Calculated properties

* holes self-trapped as a peroxide in the +2 charge state in amorphous gallium zinc oxide (Ga:Zn atomic ratio 2:1), on atoms within a few angstroms of one oxygen site at the valence band top, originally bonded to zinc atoms at 1.81, 1.84 and 1.91 Å: DD-PBE0 (remark: a learned potential made the glass; not checked against measurements, and a related check on crystals missed; a single hole may be bound too weakly; one site in one model) effective correlation energy U -0.94 eV
* gas-phase electron-impact dissociative ionization e + WF3(NH2) → WF3⁺ + NH2 + 2e: B2GP-PLYP-D3(BJ)//ωB97X-D3(BJ) (remark: not checked against measurements; a ground state's spin is unsure) 0 K thermochemical limit for the reaction 12.27 eV
* CCHO on Ru(0001): RPBE//rev-vdW-DF2 (remark: the same calculation in rev-vdW-DF2 missed its lab check) E_form (ref. CH4(g), H2O(g), H2(g)) 3.33 eV
* reaction AlBr* + H* → Al* + HBr* on Al-terminated γ-TiAl(110): harmonic transition-state theory on RPBE//rev-vdW-DF2 (remark: may include the slab's own magnetism; only an estimate, as no saddle converged) log10(kf/s⁻¹) at 200 °C, per site at unit coverages -11.5, log10(kf/s⁻¹) at 300 °C, per site at unit coverages -7.1, log10(kf/s⁻¹) at 400 °C, per site at unit coverages -4.0, log10 kb (s⁻¹ per site, unit coverages) at 300 °C 12.7
* Mo (Im-3m), freestanding 1.12-nm-thick (110)-oriented thin film, slab of 5 atomic layers, ordered N adlayer (7.1 atoms/nm²) on the top surface, 300 K, transport along [1-1-1]: RPBE on rescaled r²SCAN geometries (remark: not checked against measurements) ballistic electrical conductance per unit transverse length 13.3 G₀/nm, conductance per unit cross-section in the ballistic limit 0.919 ×10¹⁵ S/m², (G_bal/A)/(G_bal/A)_bulk 0.753, CRTA conductivity divided by the bulk value at identical τ 0.518, ballistic conductance normalised by that of the bare film for the same transport direction 0.677
* gas-phase dissociative ionization e⁻ + TeEtCl → TeEt + Cl⁺ + 2 e⁻: PBE0-D3(BJ)//ωB97X-D3(BJ) (remark: not checked against measurements) 0 K thermochemical limit for the reaction 15.67 eV
* layered hexagonal (held flat) GaN with Zn on 16.7% of the cation sites and Zr on 16.7% of the cation sites, stress-free, one quasi-random Ga32Zn8Zr8N48 cell: r²SCAN+rVV10 (remark: not checked against measurements) a 3.394 Å, c-axis length 4.705 Å
* 4H-SiC, O–vacancy pair moving on the C sublattice, path: the lowest for long-range travel within one plane, charge +2: HSE06 (remark: a rival form or path lies close; not checked against measurements) activation volume for migration (positive when the barrier increases with pressure) 1.9 Å³, ∂Em/∂ε_biax in the (001) plane, tensile strain positive 249 meV/%, minimum strain derivative of the migration barrier over orientations, uniaxial stress along [100] (tensile strain positive) 5 meV/%, (∂Em/∂ε)_max over orientations, uniaxial stress along [100], tension positive 240 meV/%
* InGaZnO4 (amorphous, quench rate = 270 K/ps), O atom (bonded to 1 Ga and 3 Zn; 2.56 Å from the defect) at an O vacancy (charge +2; the missing O was bonded to 1 In, 1 Ga and 1 Zn; nearest metals Zn at 1.7 Å, In at 2.1 Å, Ga at 2.9 Å, Zn at 3.2 Å and Zn at 3.5 Å): HSE06 on r²SCAN geometries (remark: such values missed their lab check; a learned potential made the glass; includes a lasting rearrangement of the glass) NQCC C_Q for ¹⁷O 1.46 MHz
* a free-standing (-111) film of 5 cation layers cut from monoclinic (P21/c) ZrO2, with 5 H2O taken up on each face per 44 Å² cell: r²SCAN+rVV10 (remark: not checked against measurements) surface stress along the 6.76 Å cell edge (tensile positive) 0.93 N/m, transverse surface stress (90° to the 6.76 Å cell axis, tensile > 0) 0.95 N/m, absolute shear surface stress along the 6.76 Å lattice vector 0.13 N/m
* hydrogenated a-SiCN containing 39 atom % H (Si36N22C28H54 supercell), reaction Si-N + H2O → Si-OH + H-N of one molecule with one Si-N bond, one representative 1.77 Å bond, attacked Si coordinated by 1 N and 3 C, leaving N by 3 Si at 113° and 119° to that bond: r²SCAN+rVV10 (remark: not checked against measurements; the glass is a bond-switching model) initial-state energy (molecule next to the bond) referenced to the free gas and the bare glass -0.47 eV
* dehydrated surface of amorphous SiO2 bearing strained, exposed Si centers and 1.4 free OH groups per square nanometer, reaction MoCl5 → MoCl4* + Cl* at a full inhibitor layer of aniline (bound by aniline → C6H6N* + H*; 1.4 per nm²), less one molecule per cell,, surface cell area 1.45 nm², p = 10 Pa: transition-state theory on r²SCAN+rVV10 (remark: not checked against measurements; one patch of a glass that a learned potential made; the product can fall back, so it assumes a further step that takes 1 s; the slab has a lower form; with estimated vibrations) log₁₀ of the net reaction rate per surface site (s⁻¹) at 250 °C, side reactions ignored 4.1, log₁₀ of the net reaction rate per surface site (s⁻¹) at 400 °C, side reactions ignored 1.1, log₁₀ of the net reaction rate per surface site (s⁻¹) at 550 °C, side reactions ignored -1.5
* grain-boundary diffusion of B along the Σ11 (113)[1-10] symmetric tilt boundary of fcc Rh: GGA-PBEsol (remark: the same calculation in r2SCAN missed its lab check) E(substitutional B) − E(most stable B state there) 1.81 eV, ΔE(B_i) relative to the most stable B state there 0.00 eV
* gas-phase EI fragmentation pathway SiCl2(AsH3) + e⁻ → SiCl(AsH3) + Cl⁺ + 2e⁻: B2GP-PLYP-D3(BJ)//ωB97X-D3(BJ) (remark: not checked against measurements) 0 K thermochemical limit for the reaction 17.06 eV
* electron-impact fragmentation of RuI2 gas into the cation RuI⁺ and the atomic anion I⁻: PBE0-D3(BJ)//ωB97X-D3(BJ) (remark: not checked against measurements) 0 K thermochemical limit for the reaction 7.61 eV
* amorphous Al2O3 with 7.2 F per nm², B atom (bonded to 3 Cl, and to O of the surface) of intact adsorbed BCl3, coverage 0.90 per nm²: r²SCAN+rVV10 (remark: one small patch, and a learned potential made the glass; the surface is metastable, as it has a lower form; partly dissociated, with a bond stretched by over 18%; at best metastable, as a reacted form is lower; a bond of the surface opens) shortest B–Cl bond 1.78 Å, distance from B to its farthest bonded Cl neighbor 2.08 Å, boron–oxygen bond distance to the surface 1.41 Å, height z (z = 0 at the top heavy atom of the adsorbate-free surface) 1.0 Å